r2SCAN+D4 run on Al2PAs in P3m1, trigonal, neutral arsenic vacancy defect (Vac_As) (site 4 of 4), 64-atom simulation cell (remark: doubtful) finished: net magnetic moment of the simulation cell (spin only) = 1 μ_B
r2SCAN meta-GGA run on rutile-type NiF2, copper-on-nickel substitution (Cu_Ni), substitution level 1/8 finished: net magnetic moment of the simulation cell (spin only) = 1 μ_B, max. atomic spin moment ms = 1.741 μ_B
MVS run on TiCu2 in Fd-3m, cubic, tantalum-on-titanium substitution (Ta_Ti), substitution level 1/8 (remark: doubtful) finished: net magnetic moment of the simulation cell (spin only) = 15.44 μ_B
r2SCAN meta-GGA run on ScGa2Al3N6 in P3m1, neutral N vacancy (site 2 of 6), 36-atom cell finished: net magnetic moment of the simulation cell (spin only) = 1 μ_B, max. atomic spin moment ms = 0.099 μ_B
r2SCAN+rVV10 run on SrTeO3 in P2_1/c, monoclinic, gallium-on-tellurium substitution (Ga_Te), substitution level 1/8 finished: net magnetic moment of the simulation cell (spin only) = 1 μ_B, max. atomic spin moment ms = 0.223 μ_B
DFT-LDA run on alpha-PbO2 in Pbcn, Al substituting for Pb, 1 in 8 finished: net magnetic moment of the simulation cell (spin only) = 1.074 μ_B, max. atomic spin moment ms = 0.493 μ_B
DFT (PBEsol) run on Ba4Ti3O10 in Fmm2, orthorhombic, vanadium-on-titanium substitution (site 1 of 2), substitution level 1/6 (remark: doubtful: the moment doesn't fit the electron count, so bands are partly filled on this k-mesh) finished: net magnetic moment of the simulation cell (spin only) = 0.875 μ_B, max. atomic spin moment ms = 0.554 μ_B
r2SCAN meta-GGA run on Ba6ZrS8 in Fm-3m, cubic, neutral sulfur vacancy defect (Vac_S) (5-fold site), 30-atom simulation cell (remark: doubtful: the moment doesn't fit the electron count, so bands are partly filled on this k-mesh) finished: net magnetic moment of the simulation cell (spin only) = 1.387 μ_B, max. atomic spin moment ms = 0.138 μ_B